Calculated properties

atomic Cl adsorbed on Mo(110), with half a layer of O in threefold hollows (2×1), coverage 0.89 per nm²
functional: RPA@PBEsol//r2SCAN+rVV10
remark: not checked against measurements
adsorption energy (negative if bound): -3.39 eV

Et2S adsorbed on bare Cu(111), coverage 1.14 per nm², intact
functional: r2SCAN+rVV10
remark: this method missed its lab check
adsorption energy (negative if bound): -1.27 eV

MgCp2 adsorbed on bare bixbyite Y2O3(111), coverage 0.52 per nm², intact
functional: HSE06-D3//r2SCAN+rVV10
remark: not checked against measurements; partly dissociated, with a bond stretched by over 18%
adsorption energy (negative if bound): -2.50 eV

OH on clean amorphous InGaZnO4, coverage 0.86 per nm², intact
functional: HSE06-D3//r2SCAN+rVV10
remark: not checked against measurements; the gap nearly closes, so it's sensitive to the cell and method; one small patch, and a learned potential made the glass
adsorption energy (negative if bound): -1.34 eV

AlEt3 adsorbed on Ge(100)-(2×1), with one Cl on each dimer atom, coverage 0.78 per nm², intact
functional: rev-vdW-DF2//r2SCAN+rVV10
remark: not checked against measurements; counts from the monomer, though the vapour can be largely dimers; at best metastable, as a reacted form is lower in r2SCAN+rVV10
adsorption energy (negative if bound): -0.51 eV

Ti(OiPr)4 adsorbed on β-Si3N4(0001) with 6.0 F and 6.0 NH per nm², coverage 0.67 per nm², intact
functional: rev-vdW-DF2//r2SCAN+rVV10
remark: not checked against measurements
adsorption energy (negative if bound): -0.89 eV

adsorbed CH3CCH on Al-terminated Al3Ta(110)
functional: rev-vdW-DF2
remark: this method missed its lab check
adsorption energy (negative if bound): -1.68 eV
formation energy (against CH4(g) and H2(g)): 3.15 eV

CO on bare alpha-MoO3(010), coverage 0.77 per nm², intact
functional: HSE06-D3//r2SCAN+rVV10
remark: electrons probably enter the slab's conduction band, so it's sensitive to the cell and method; at best metastable, as a reacted form is lower in r2SCAN+rVV10; a bond of the surface opens
adsorption energy (negative if bound): -0.12 eV

SiHMe3 adsorbed on Si(100)-(2×1), with one Cl on each dimer atom, coverage 0.85 per nm², intact
functional: RPBE-D3//r2SCAN+rVV10
remark: not checked against measurements
adsorption energy (negative if bound): -0.28 eV

AlCl on the (101) face of low-cristobalite SiO2 bearing 4.9 single silanol groups per nm², coverage 0.61 per nm², intact
functional: ωB97M-V//r2SCAN+rVV10
remark: the same calculation in r2SCAN+rVV10 missed its lab check; at best metastable, as a reacted form is lower in r2SCAN+rVV10
adsorption energy (negative if bound): -0.63 eV

SiMe4 adsorbed on bare Si0.5Ge0.5(100), with buckled dimers (p(2×2)), coverage 0.82 per nm², intact
functional: RPBE-D3//r2SCAN+rVV10
remark: the same calculation in r2SCAN+rVV10 missed its lab check; one random arrangement of the alloy
adsorption energy (negative if bound): -0.44 eV

Mo(CO)6 adsorbed on the hydroxylated (-111) surface of monoclinic HfO2 carrying 2.3 terminal OH, 2.3 bridging OH and 2.3 H2O per nm², coverage 0.76 per nm², intact
functional: HSE06-D3//r2SCAN+rVV10
remark: not checked against measurements
adsorption energy (negative if bound): -0.76 eV

WOF4 on hydroxylated α-Al2O3(0001) with 15.3 bridging OH per nm², coverage 0.73 per nm², intact
functional: rev-vdW-DF2//r2SCAN+rVV10
remark: not checked against measurements
adsorption energy (negative if bound): -1.18 eV

ClF3 adsorbed on AlN(0001), with NH2 on three in four of the top Al atoms and NH3 on the rest, coverage 1.00 per nm², intact
functional: rev-vdW-DF2//r2SCAN+rVV10
remark: not checked against measurements; the slab has an unscreened polarization field; at best metastable, as a reacted form is lower in r2SCAN+rVV10
adsorption energy (negative if bound): -0.98 eV

BH2N(C(CH3)(NCH3))(CH3) adsorbed on Ru(10-15)
functional: optB88-vdW//rev-vdW-DF2
remark: the same calculation in rev-vdW-DF2 missed its lab check
adsorption energy (negative if bound): -3.42 eV
formation energy (against BH3(g), NH3(g), CH4(g) and H2(g)): -0.34 eV

Ga(NMe2)3 adsorbed on hydroxylated bixbyite In2O3(111), with 3.4 bridging OH per nm², coverage 0.56 per nm², intact
functional: r2SCAN+rVV10
remark: not checked against measurements; counts from the monomer, though the vapour can be largely dimers; a bond of the surface opens
adsorption energy (negative if bound): -3.00 eV